DFT results

a-InGaZnO (In:Ga:Zn = 3:2:1), In atom (bonded to 5 O; to 6 O without the defect; 3.60 Å from the defect) at interstitial H (charge -1; as a hydroxyl; nearest metals Ga at 2.4 Å, Ga at 2.5 Å, In at 2.6 Å, In at 2.9 Å and Ga at 3.3 Å); r²SCAN (remark: such values missed their lab check, which had only other elements; a learned potential made the glass; metals trap two of the electrons, and in HSE06 such forms are almost never as stable as charge +1); C_Q(¹¹⁵In): -164 MHz; quadrupole asymmetry parameter η: 0.83
TiN(111), with a full layer of NH in the places of the next N, surface N atom (bonded to H and 3 Ti, and to In of the adsorbate; 0.1 Å above the adsorbate-free surface's top heavy atom) beside the adsorbed product of the step N-H* + InMe3 → N-InMe2* + CH4, coverage 1.08 per nm²; PBEsol ΔSCF on r²SCAN+rVV10 geometries (remark: its lab check passed, but had no case like this; an idealized termination; the product may have lower forms); binding energy of the N 1s photoemission line (zero at the Fermi level, calibrated using one measured line): 397.17 eV; E$_{B}$(N 1s) − E$_{B}$(substrate N 1s): -0.27 eV
antiparallel bilayer of MgBr2 on GaSe midway between AbbA BaC and AbbA CbA stacking, atomic planes listed from the bottom, A/B/C for anions, layers strained to share one in-plane unit cell; rev-vdW-DF2 (remark: not checked against measurements; sensitive to the choice of valence shells); sliding energy relative to the AbbA BaC registry: 10.72 meV per unit cell; interlayer distance between facing atomic planes: 3.373 Å
beta-gallium sesquioxide [C2/m], magnesium-magnesium pair (Mg$_{Ga}$–Mg$_{Ga}$), charge 0, spin 1, on the Ga site with 4 O at a mean 1.84 Å and the Ga site with 6 O at a mean 2.00 Å, about C1 symmetry, nucleus: Ga with 4 O at 1.82 to 1.88 Å, 1.88 Å from the atom with the most spin; r²SCAN on HSE06 geometries (remark: the isotropic part lacks core polarization; in a test radical the isotropic part was over 25% off the all-electron value); A$_{iso}$(⁶⁹Ga): -38.8 MHz; b(⁶⁹Ga) (axial hf term, A∥ = a + 2b): -0.68 MHz
rutile GeO$_{2}$(110) covered by 5.6 terminal F and 5.6 bridging F atoms per nm², etch step *GeF2 + *O + HF(g) + HF(g) → *GeF2-F + *O-H + HF(g) (HF splitting its H-F bond over GeF2 and O, with a second HF as the proton's relay), Ge site with starting neighbours O 1.84, O 1.84, O 1.86, O 1.86, F 1.92, F 1.92 Å, cell area 1.07 nm²; rev-vdW-DF2//r²SCAN+rVV10 (remark: not checked against measurements; other bonds change too; sensitive to the slab's thickness); overall reaction barrier, taken as the greatest climb from any state to a later one on the energy profile including desorption: 2.17 eV
(101) surface of α-cristobalite SiO$_{2}$ with a single-silanol density of 4.9 nm⁻², C atom (in C10H28GeO2SbSi2; bonded to 2 H, O and C; one of 2 alike) of the adsorbed product of the step O-Ge(OEt)3* + Sb(SiMe3)3 → O-Ge(OEt)2(Sb(SiMe3)2)* + SiMe3(OEt) (earlier: Ge(OEt)4 binds at O-H and loses OEt as EtOH), surface coverage 0.61 nm⁻²; HSE06 ΔSCF on r²SCAN+rVV10 geometries (remark: its lab check passed, but had no case like this; the product may have lower forms; less sure, as electrons probably drifted into a level that the hole pulls down); C 1s core ionization energy (relative to the vacuum level of the surface with no adsorbate, calibrated using one experimental peak): 292.05 eV
Ir(111), with a quarter layer of O in fcc hollows (2×2), gain peak (mostly the C-C stretch of CH bonded to two C and Pt; the higher in wavenumber of 2 such) in the infrared difference spectrum (after less before, reacting groups only, field normal to the surface, 20 cm-1 line width) of the step Pt(MeCp)Me3 → C9H15Pt* + H* (Pt(MeCp)Me3 dissociates at a C-H bond of the ring's methyl), 1.0 nm² cell; r²SCAN+rVV10 (remark: not checked against measurements; the product may have lower forms); IR intensity gain per cell, expressed as a single line of equal peak height: 2.5 km/mol
F-adsorbed Au(100) (θ = 0.7 F/nm², initially adsorbate-free surface), reaction HF(g) → F(surface) + 1/2 H2(g), lateral cell area of 1.34 nm²; rev-vdW-DF2//r²SCAN+rVV10 (remark: r2SCAN+rVV10 missed its lab check); mean reaction energy between zero coverage and this coverage: 0.73 eV